Simulation summary

Formula, Symmetry, System, Theory, Remark, Result
monoclinic ScBi2S4Br, C2/m, -, HSE12s, "doubtful: the step to a band edge, which was taken from another method's bands, may not hold here", calculated maximum gap around the Fermi energy 2.809 eV; calculated gap between the highest occupied and lowest unoccupied levels 2.809 eV
monoclinic GaAlS2Se, Cm, "(010) slab, 9.3 Å film", DFT-r2SCAN, "doubtful: the cells may differ in a second way, such as a distortion that only some of them made, so their differences needn't come from the stated change", conduction band minimum below the vacuum level 3.72 eV
orthorhombic ScSCl, Pmmn, "Sn-on-Sc substitution, 1 in 8", rev-vdW-DF2, -, calculated gap between the highest occupied and lowest unoccupied levels 0.000 eV
trigonal In3N2As, P3m1, "Ge-on-As substitution (site 2 of 2), 1 in 6", DFT-r2SCAN, "doubtful: the moment doesn't fit the electron count, so bands are partly filled on this k-mesh", total spin magnetic moment of the cell 0.748 μ_B; largest local magnetic moment (spin contribution) 0.089 μ_B
orthorhombic VFe2Sn3, Cmmm, -, DFT-r2SCAN, -, formation enthalpy 0.05 eV per atom
Np4SO3, Pm-3m, -, DFT-PBEsol, -, density 13.98 g/cc; average nearest-neighbor distance ⟨d_NN⟩ 2.481 Å; cell length a 4.962 Å; average nearest-neighbor distance around S (CN = 6) 2.481 Å; average nearest-neighbor distance around O (CN = 6) 2.481 Å
monoclinic NiAu2, C2/m, "(001) slab, 20.1 Å film", DFT-r2SCAN, doubtful: it includes the strain energy of another functional's geometry, γ_surf 1.03 J m-2
trigonal Cs3RbK2Sb2, P3m1, -, PET-MAD-S 1.6+D3(BJ) (machine-learned potential), -, formation enthalpy -0.57 eV per atom